Q: What does r²SCAN give for Ta4Co3 (P6/mmm, no. 191)?
A: The volume is 14 Å³/atom.

Q: What does MACE-MPA-0 (machine-learned potential) give for Ti3Rh2Cu2Al (Pmm2)?
A: The volume is 15 Å³/atom.

Task: estimate the r²SCAN result for Sc4Pd3 (R-3m, no. 166).
Answer: bulk modulus 96 GPa

Task: estimate the HSE result for Cd2Be4Se3Te3 (P3m1, no. 156) ((0001) biaxial strain, ε = +2.4%).
Answer: theoretical smallest direct gap 1.462 eV, energy relative to the unstrained cell 8.541 meV/atom and mean in-plane stress, positive in tension 2.412 GPa

Task: estimate the HSE result for NiZn13 (C2/m, no. 12).
Answer: density of states within about 0.4 eV of the Fermi level 0.199 states/eV per atom

Task: estimate the r²SCAN result for FeGa2 (P4/mmm, no. 123) (remark: not the ground state; doubtful).
Answer: density of states within about 0.2 eV of the Fermi level 0.662 states/eV per atom and mean Fermi velocity 4.228 10⁵ m/s

Q: What does GGA-PBEsol give for Y6NiGe2 (P-62m, no. 189) ((10-10) biaxial strain, ε = -2%)?
A: The volume is 24 Å³/atom.

Q: What does r2SCAN50 give for SbAlCl6 (C2/m, no. 12) ((010) biaxial strain, ε = +0.5%)?
A: The theoretical band gap is 7.1 eV.

Task: estimate the r²SCAN result for Sr3PbO4 (Pm-3m, no. 221).
Answer: hole mass (harmonic mean over directions) 0.187 m_e, shear modulus (Hill average) 54.66 GPa, Young's modulus (Hill average) 137.8 GPa, elastic constant C11 184.1 GPa and elastic constant C12 51.97 GPa

Task: estimate the optB86b-vdW result for FeCSi (C2/m, no. 12) (FM state).
Answer: magnetic moment 0.2 μB/atom

Q: What does DD-RSH-CAM give for AlHf2NbO8 (I-4m2) (-1.6% biaxial strain in the (001) plane)?
A: The onset of strong absorption (10 per μm) is 6.663 eV, the reflectance at 589 nm is 10.36 %, the refractive index at 589 nm is 1.949, the extinction coefficient at 589 nm is 0.000, the refractive index at 193 nm is 2.399 and the extinction coefficient at 193 nm is 0.095.

Q: What does r²SCAN give for Ge3Sn2SeTe4 (Imm2) (+3% biaxial strain in the (001) plane)?
A: The theoretical band gap is 0.2 eV.